According to r²SCAN+SOC, the (100) face of Hf$_2$IrSi$_2$ (hafnium iridium silicide) (space group P4/mbm, no. 127) (t$_{film}$ = 9.3 Å) (remark: doubtful) has an electronic density of states near the Fermi level (within about 0.2 eV) of 0.349 states/eV per atom. According to GGA-PBEsol, F substituting for O (5-fold site) in Rb2Sb2Al2O7 (space group P-3m1) (1 in 14) has a substitution energy E$_{sub}$ of 0.09 eV. At the PET-MAD-S 1.6 (machine-learned potential) level, Ba$_3$Zn$_4$Ge$_2$ (barium zinc germanide) (space group C2/m, no. 12) shows an incompressibility of 38 GPa. According to DFT-LDA, the (010) face of NaMoO$_3$F (space group P2$_1$/m, no. 11) (t$_{film}$ = 7.4 Å) (remark: doubtful: it includes the strain energy of another functional's geometry) has a surface formation energy of 0.45 J/m^2. According to r²SCAN+SOC, MgRh$_6$Si$_4$ (magnesium rhodium silicide) (space group P-6m2, no. 187) has an electronic density of states near the Fermi level (within about 0.4 eV) of 0.363 states/eV per atom. According to mBEEF, the $\mathrm{Pb_{In}}$ defect in Ca-Au-In compound CaAuIn (space group Pnma, no. 62) (12.5% Pb doping) has an electronic density of states near the Fermi level (within about 0.4 eV) of 0.435 states/eV per atom. According to DFT-LDA, the V-Mo-Pd compound V$_2$MoPd (space group P4/mmm, no. 123) (remark: doubtful: it includes the strain energy of another functional's geometry) has an E$_f$ of -0.10 eV per atom. At the HSE12s level, LN-type zinc metatitanate shows a theoretical largest spacing between adjacent energy levels near the Fermi level of 4.859 eV and a theoretical energy of the lowest unoccupied state relative to the highest occupied state of 4.859 eV. Experimentally, ZnTiO3 (R-3) has a band gap of 3.1 eV. At the r2SCAN meta-GGA level, the neutral $\mathrm{V_{In}}$ defect (site 3 of 3) in La-Rh-In compound LaRh$_6$In$_5$ (space group Cmmm, no. 65) (supercell size: 36 atoms, reference: pure elements) shows an E$_f$ of 2.47 eV. According to r2SCAN meta-GGA, the (110) face of Ta-Cu-Al compound TaCu$_2$Al (space group P4mm, no. 99) (t$_{film}$ = 8.0 Å) has an average nearest-neighbor distance ⟨d$_{NN}$⟩ of 2.524 Å, a slab thickness between the outermost nuclei of 6.172 Å and a closest atom–atom distance of 2.446 Å. At the r²SCAN+rVV10 level, Ta$_2$NiGe (tantalum nickel germanide) (space group P2$_1$/m, no. 11) shows an E$_f$ of -0.36 eV per atom. At the GGA-PBEsol level, LaScCu4 (space group P6/mmm) shows an atomic volume of 17.4 Å^3/atom. At the GGA-PBEsol level, the Mn-V-Cr-Ru compound Mn$_2$V$_2$Cr$_3$Ru (space group Pmmm, no. 47) (remark: doubtful) shows an electronic density of states near the Fermi level (within about 0.4 eV) of 0.930 states/eV per atom, a spin polarization ratio near the Fermi energy of 28.32 %, a G$_{Hill}$ of 116.6 GPa, a modulus of elasticity (Hill average) of 298.0 GPa, an ω$_{max}$(Γ) of the simulation cell of 325.6 1/cm and a maximum local spin moment of 2.252 μB. According to HISS, a (001) film of YMnGe (about 14 Å thick (on the ordered crystal's own axes)) has a net magnetization of 1.24 μB per atom. According to HSE12s, the (001) surface of TiPdP (space group Pnma) (3.6 Å film) has a theoretical E$_{gap}$ of 0.00 eV. At the r2SCAN meta-GGA level, the neutral $\mathrm{S_{Ti}}$ defect in TiSnS$_2$Se$_2$ (space group Cm, no. 8) (36 atoms/cell) (remark: doubtful: the average over energy may be far from the value at the Fermi level itself, and can even change the other way) shows an electronic density of states near the Fermi level (within about 0.4 eV) of 0.153 states/eV per atom. According to GGA-PBEsol, TaCaNO2 (space group Pmc21) has an atomic volume of 12.5 Å^3/atom. At the HSE12 level, the (11-20) face of CaAlSiH (space group P3m1, no. 156) (t$_{film}$ = 6.2 Å) shows a theoretical E$_{gap}$ of 1.07 eV. At the GGA-PBEsol level, the $\mathrm{Be_{Si}}$ defect in diiron silicide (space group P-3m1, no. 164) (on 1 of 12 sublattice sites) shows a lattice parameter a of 3.873 Å, a unit-cell parameter c of 4.758 Å, a mean dopant–neighbour distance over the 8 closest atoms of 2.372 Å and a ΔV/V (per-atom volumes) of -0.880 %. At the HSE06 hybrid DFT level, the neutral $\mathrm{V_{Pd}}$ defect (site 4 of 5) in Sc-Nb-Pd compound ScNbPd$_{14}$ (space group P4/mmm, no. 123) (supercell size: 32 atoms, reference: pure elements) (remark: doubtful: it includes the strain energy of another functional's geometry) shows an E$_f$ of 1.55 eV. At the r²SCAN+D3(BJ) level, a neutral Al vacancy in Au7CuAl2 (space group I4/mmm) (30-atom cell, from the pure elements) shows an E$_f$ of 1.53 eV. According to GGA-PBEsol, the $\mathrm{Ru_{Ga}}$ defect in gallium(III) phosphide (on 1 of 27 sublattice sites) (remark: doubtful: the moment doesn't fit the electron count, so bands are partly filled on this k-mesh) has a cell spin magnetic moment of 0.750 μB and a maximum local spin moment of 0.277 μB. According to r2SCAN meta-GGA, Fe substituting for Ir in Ir3Sn7 (space group Im-3m) (1 in 12) has a lattice parameter a of 9.408 Å, a mean dopant–neighbour distance over the 9 closest atoms of 2.724 Å and a ΔV/V (per-atom volumes) of -0.704 %. At the r²SCAN+D4 level, CdAl$_4$As$_2$P$_2$S (space group Pm, no. 6) shows an atomic volume of 22.0 Å^3/atom.